r2SCAN+U gives a random substitutional alloy of Ni0.875Mg0.125O in Fm-3m a mixing energy of -3.2 meV/atom, an interaction parameter of -0.058 eV per shared site, a net spin moment of 0.00 μB/atom, a density of 6.38 g/cm³ and a volume above Vegard's law of -0.1 %.